compound; case; method; remark; equilibrium charge state over the entire bandgap of amorphous InGaZnO4 [e]
Al on Ga's site near the interface of amorphous SiO2 on amorphous InGaZnO4; 2.6 Å into the amorphous InGaZnO4 from interface 1; HSE; "one site in one model; shallow levels aren't counted"; 0.00
O vacancy with added H near the amorphous Al2O3/amorphous InGaZnO4 interface; depth in a-InGaZnO4 = 1.5 Å, relative to interface 1; r²SCAN; "one site in one model; shallow levels aren't counted; the passivant doesn't stay bonded at the defect; a nearby site is lower; a lower state of another sort isn't counted"; 3
Ga-site Al near the a-HfO2/a-InGaZnO4 interface; depth in a-InGaZnO4 = 1.0 Å, relative to interface 1; r²SCAN; "one site in one model; shallow levels aren't counted"; 0.00